Simulation summary

compound & symmetry & theory & result \\
\hline
lithium hexachlorohafnate & R-3, no. 148 & r2SCAN+D3 & exfoliation energy 12.1 meV/Å^2 \\
GaScS$_{3}$ & Cmc2$_{1}$, no. 36 & r2SCAN+rVV10 & exfoliation energy 16.5 meV/Å^2 \\
Sc$_{9}$K$_{2}$Te$_{10}$ & P-3m1, no. 164 & r2SCAN+rVV10 & exfoliation energy 31.6 meV/Å^2; exfoliation energy excluding the vdW contribution 26.3 meV/Å^2 \\
VS$_{3}$ & P2$_{1}$/m, no. 11 & r2SCAN+rVV10 & exfoliation energy 22.1 meV/Å^2 \\
MgCuSe$_{4}$O$_{10}$ & P-1, no. 2 & r2SCAN+U+rVV10 & exfoliation energy 29.3 meV/Å^2; exfoliation energy excluding the vdW contribution 14.2 meV/Å^2 \\
Te2SO7 & Pmn21 & r2SCAN+D4 & exfoliation energy 43.8 meV/Å^2; exfoliation energy excluding the vdW contribution 29.5 meV/Å^2 \\
Ba$_{3}$PS & P3m1, no. 156 & r2SCAN+rVV10 & exfoliation energy 35.4 meV/Å^2; exfoliation energy excluding the vdW contribution 29.2 meV/Å^2 \\
LiB24N24 & P-31m & r2SCAN+D4 & exfoliation energy 37.0 meV/Å^2; exfoliation energy excluding the vdW contribution 20.6 meV/Å^2 \\
BeSO4 & R32 & r2SCAN+rVV10 & exfoliation energy 8.9 meV/Å^2 \\
IrAlTe$_{4}$ & P2/m, no. 10 & r2SCAN+D4 & exfoliation energy 33.4 meV/Å^2; exfoliation energy excluding the vdW contribution 18.8 meV/Å^2 \\
Ta$_{4}$TeSe$_{4}$S$_{3}$ & R3m, no. 160 & r2SCAN+D4 & exfoliation energy 15.8 meV/Å^2; exfoliation energy excluding the vdW contribution 3.6 meV/Å^2 \\
Ti14SnV8CH3Se42 & R3 & r2SCAN+rVV10 & exfoliation energy 7.0 meV/Å^2 \\
Ti$_{2}$PTeS & R3m, no. 160 & r2SCAN+D3 & exfoliation energy 32.9 meV/Å^2; exfoliation energy excluding the vdW contribution 6.5 meV/Å^2 \\
1T-silicon ditelluride & - & r2SCAN+D4 & exfoliation energy 15.8 meV/Å^2 \\
Tc$_{4}$Mo$_{18}$Nb$_{3}$S$_{47}$ & P3, no. 143 & r2SCAN+rVV10 & exfoliation energy 24.9 meV/Å^2 \\
Rb$_{2}$ClF·2H$_{2}$O & Pmm2, no. 25 & r2SCAN & exfoliation energy 48.7 meV/Å^2 \\